DFT results

crystal; symmetry; method; remark; result
Co₂Si₃Ge; Pn-3m; PET-OMat-S (machine-learned potential); -; "G_VRH 63.41 GPa; Hill-averaged Young's modulus 167.6 GPa; maximum zone-centre phonon frequency ω_max of the modelled cell 338.0 1/cm; enthalpy of mixing ΔH_mix from the Fm-3m end members CoSi₂ and CoGe₂ 27.74 meV per atom; νH 0.321; polycrystalline longitudinal sound velocity 6.536 km s⁻¹"
BaSrAl4O8; P1; DFT-PBEsol; -; "G_VRH 41.57 GPa; Hill-averaged Young's modulus 106.4 GPa; maximum zone-centre phonon frequency ω_max of the modelled cell 908.3 1/cm; νH 0.280; polycrystalline longitudinal sound velocity 5.961 km s⁻¹; isotropic aggregate VS 3.296 km s⁻¹"
AlCu₇Ni₆; Amm2; EAM (force field); -; "G_VRH 44.86 GPa; Hill-averaged Young's modulus 117.8 GPa; νH 0.312"
ZnPd₄Pt₄; I4/mmm; PET-OMat-S (machine-learned potential); -; "G_VRH 49.40 GPa; Hill-averaged Young's modulus 136.4 GPa; elastic constant C11 302.2 GPa; elastic constant C12 116.4 GPa; elastic constant C13 164.2 GPa; elastic constant C33 225.2 GPa"
ZnSbI; Cmcm; rVV10; -; "G_VRH 11.90 GPa; Hill-averaged Young's modulus 30.51 GPa; νH 0.281"
GaAlZn₂Ag₂Se₆; P1; DFT-PBEsol; -; "G_VRH 21.59 GPa; Hill-averaged Young's modulus 57.97 GPa; maximum zone-centre phonon frequency ω_max of the modelled cell 371.6 1/cm; enthalpy of mixing ΔH_mix from the Cm end members AgZnGaSe₃ and AgZnAlSe₃ 0.372 meV per atom; νH 0.343; polycrystalline longitudinal sound velocity 4.097 km s⁻¹"
SrScHfPt2; I-4m2; MACE-MPA-0 (machine-learned potential); -; "G_VRH 31.45 GPa; Hill-averaged Young's modulus 83.35 GPa; elastic constant C11 122.5 GPa; elastic constant C12 51.37 GPa; elastic constant C13 63.63 GPa; elastic constant C33 113.5 GPa"
AgPd₂Ca₃; P4/mmm; PET-OMat-S (machine-learned potential); -; "G_VRH 19.60 GPa; Hill-averaged Young's modulus 51.49 GPa; elastic constant C11 68.84 GPa; elastic constant C12 37.56 GPa; elastic constant C13 34.24 GPa; elastic constant C33 65.44 GPa"
AuScBaS₃; P2₁/m; MACE-MPA-0 (machine-learned potential); -; "G_VRH 27.58 GPa; Hill-averaged Young's modulus 71.20 GPa; νH 0.291; polycrystalline longitudinal sound velocity 4.110 km s⁻¹; isotropic aggregate VS 2.233 km s⁻¹; elastic-constant Debye temperature TD 257.9 K"
RhAsP; P2₁/c; PET-OMAD-S (machine-learned potential); -; "G_VRH 85.93 GPa; Hill-averaged Young's modulus 216.2 GPa; νH 0.258; polycrystalline longitudinal sound velocity 6.047 km s⁻¹; isotropic aggregate VS 3.452 km s⁻¹; elastic-constant Debye temperature TD 453.0 K"
Zn₂HgSeTe₂; Cm; DFT-PBEsol; -; "G_VRH 20.34 GPa; Hill-averaged Young's modulus 53.78 GPa; νH 0.322"
Ag₂CuAu₂Ni₄; C2/m; MACE-MPA-0 (machine-learned potential); -; "G_VRH 42.00 GPa; Hill-averaged Young's modulus 113.5 GPa; maximum zone-centre phonon frequency ω_max of the modelled cell 200.8 1/cm; enthalpy of mixing ΔH_mix from the C2/m end members Ni₄Au₂Ag₃ and Ni₄Au₂Cu₃ -3.819 meV per atom; νH 0.351; polycrystalline longitudinal sound velocity 3.945 km s⁻¹"
Ag₃PtNiY₃; P-62c; SevenNet-0 (machine-learned potential); -; "G_VRH 19.36 GPa; Hill-averaged Young's modulus 53.78 GPa; maximum zone-centre phonon frequency ω_max of the modelled cell 175.8 1/cm; enthalpy of mixing ΔH_mix from the P-62m end members Y₃Pt₂Ag₃ and Y₃Ni₂Ag₃ 4.927 meV per atom; νH 0.389; polycrystalline longitudinal sound velocity 3.625 km s⁻¹"
Cd3Zn2S2Te3; R3m; PET-MAD-S 1.6+D3(BJ) (machine-learned potential); -; "G_VRH 12.59 GPa; Hill-averaged Young's modulus 34.81 GPa; elastic constant C11 72.16 GPa; elastic constant C12 36.03 GPa; elastic constant C13 34.04 GPa; elastic constant C33 91.97 GPa"
PdNi₃Pt₄Ge₄; I-42m; PET-OMat-S (machine-learned potential); -; "G_VRH 23.06 GPa; Hill-averaged Young's modulus 66.29 GPa; maximum zone-centre phonon frequency ω_max of the modelled cell 290.3 1/cm; enthalpy of mixing ΔH_mix from the P4/nmm end members PtNiGe and PtPdGe 10.97 meV per atom; νH 0.438"
Nb4NiPt; P4mm; MACE-MPA-0 (machine-learned potential); -; "G_VRH 71.02 GPa; Hill-averaged Young's modulus 190.9 GPa; enthalpy of mixing ΔH_mix from the P4/nmm end members Nb₂Pt and Nb₂Ni -26.01 meV per atom; νH 0.344; polycrystalline longitudinal sound velocity 5.335 km s⁻¹; isotropic aggregate VS 2.601 km s⁻¹"
CuNi₃Y₂; P6₃/mmc; PET-OMat-S (machine-learned potential); -; "G_VRH 41.53 GPa; Hill-averaged Young's modulus 110.5 GPa; elastic constant C11 171.6 GPa; elastic constant C12 68.51 GPa; elastic constant C13 80.61 GPa; elastic constant C33 179.3 GPa"
Al₆NP₃As₂; Pm; PET-MAD-S 1.6 (machine-learned potential); -; "G_VRH 47.31 GPa; Hill-averaged Young's modulus 119.7 GPa; maximum zone-centre phonon frequency ω_max of the modelled cell 627.6 1/cm; νH 0.265; empirically predicted hardness HV 7.144 GPa; polycrystalline longitudinal sound velocity 7.011 km s⁻¹"
Sn₂VHfO₈; Immm; DFT-PBEsol; -; "G_VRH 92.55 GPa; Hill-averaged Young's modulus 241.8 GPa; maximum zone-centre phonon frequency ω_max of the modelled cell 786.8 1/cm; max. atomic spin moment ms 0.831 μ_B; enthalpy of mixing ΔH_mix from the Cmmm end members VSnO₄ and HfSnO₄ 21.88 meV per atom; νH 0.307"
NbSe₂H; R3m; r2SCAN+D3(BJ); -; "G_VRH 34.73 GPa; Hill-averaged Young's modulus 85.83 GPa; elastic constant C11 205.5 GPa; elastic constant C12 59.74 GPa; elastic constant C13 10.97 GPa; elastic constant C33 47.66 GPa"
Ti3MoCo2; Cmmm; PET-OMat-S (machine-learned potential); -; "G_VRH 57.58 GPa; Hill-averaged Young's modulus 154.9 GPa; maximum zone-centre phonon frequency ω_max of the modelled cell 311.0 1/cm; νH 0.345; polycrystalline longitudinal sound velocity 5.876 km s⁻¹; isotropic aggregate VS 2.859 km s⁻¹"
Be₄Sn₄P₆BiSb; P1; PET-OMat-S (machine-learned potential); -; "G_VRH 40.12 GPa; Hill-averaged Young's modulus 98.84 GPa; maximum zone-centre phonon frequency ω_max of the modelled cell 554.2 1/cm; enthalpy of mixing ΔH_mix from the C2 end members Be₂Sn₂P₃Sb and Be₂Sn₂P₃Bi 0.498 meV per atom; νH 0.232; polycrystalline longitudinal sound velocity 4.897 km s⁻¹"
Zr₃N₂; R3m; PET-OMat-S (machine-learned potential); doubtful: the cell is unstable against strain in DFT; "G_VRH 57.90 GPa; Hill-averaged Young's modulus 155.5 GPa; elastic constant C11 302.4 GPa; elastic constant C12 95.50 GPa; elastic constant C13 92.23 GPa; elastic constant C33 316.7 GPa"
Ba2Mn2AlIn5; I4/mmm; DFT-HSE06; "not the ground state; doubtful"; "G_VRH 21.65 GPa; Hill-averaged Young's modulus 48.04 GPa; maximum zone-centre phonon frequency ω_max of the modelled cell 346.6 1/cm; enthalpy of mixing ΔH_mix from the Pm-3m end members BaMnAl₃ and BaMnIn₃ 0.782 meV per atom; νH 0.109; polycrystalline longitudinal sound velocity 2.898 km s⁻¹"
Sc₄N₂Se₃; C2/m; PET-OMAD-S (machine-learned potential); -; "G_VRH 50.16 GPa; Hill-averaged Young's modulus 125.4 GPa; νH 0.250; polycrystalline longitudinal sound velocity 5.833 km s⁻¹; isotropic aggregate VS 3.366 km s⁻¹; elastic-constant Debye temperature TD 420.4 K"
Ru4IrRh3Co2; C2; PET-OMat-S (machine-learned potential); -; "G_VRH 155.1 GPa; Hill-averaged Young's modulus 386.5 GPa; maximum zone-centre phonon frequency ω_max of the modelled cell 229.8 1/cm; enthalpy of mixing ΔH_mix from the Immm end members Ru₂Rh₂Co and Ru₂Ir₂Co -3.581 meV per atom; νH 0.246; polycrystalline longitudinal sound velocity 6.012 km s⁻¹"
Rh5Co8Ni3; P3m1; SevenNet-l3i5 (machine-learned potential); -; "G_VRH 69.95 GPa; Hill-averaged Young's modulus 189.9 GPa; elastic constant C11 336.3 GPa; elastic constant C12 200.8 GPa; elastic constant C13 147.9 GPa; elastic constant C33 334.8 GPa"
Ga₃La; C2/m; PET-OMat-S (machine-learned potential); -; "G_VRH 45.36 GPa; Hill-averaged Young's modulus 110.1 GPa; νH 0.213; polycrystalline longitudinal sound velocity 4.354 km s⁻¹; isotropic aggregate VS 2.628 km s⁻¹; elastic-constant Debye temperature TD 308.7 K"
Al₂In₂PSb₃; Cmm2; DFT-HSE06; -; "G_VRH 30.63 GPa; Hill-averaged Young's modulus 77.69 GPa; νH 0.268; empirically predicted hardness HV 4.625 GPa; polycrystalline longitudinal sound velocity 4.496 km s⁻¹; isotropic aggregate VS 2.530 km s⁻¹"
Ru₂NiPt; P4mm; MACE-MPA-0 (machine-learned potential); -; "G_VRH 126.5 GPa; Hill-averaged Young's modulus 320.6 GPa; elastic constant C11 442.6 GPa; elastic constant C12 107.8 GPa; elastic constant C13 166.2 GPa; elastic constant C33 309.8 GPa"
Cu₂Pt₂Zr₇Hf; Cm; MACE-MPA-0 (machine-learned potential); -; "G_VRH 54.26 GPa; Hill-averaged Young's modulus 144.4 GPa; maximum zone-centre phonon frequency ω_max of the modelled cell 204.0 1/cm; enthalpy of mixing ΔH_mix from the Cmmm end members Hf₄PtCu and Zr₄PtCu 1.274 meV per atom; νH 0.331; polycrystalline longitudinal sound velocity 4.784 km s⁻¹"
Cs2GeBr3Cl2I; Cm; PET-OMat-S (machine-learned potential); -; "G_VRH 3.98 GPa; Hill-averaged Young's modulus 10.16 GPa; maximum zone-centre phonon frequency ω_max of the modelled cell 269.4 1/cm; enthalpy of mixing ΔH_mix from the I4mm end members Cs₂GeCl₅I and Cs₂GeBr₅I 2.018 meV per atom; νH 0.277; polycrystalline longitudinal sound velocity 1.858 km s⁻¹"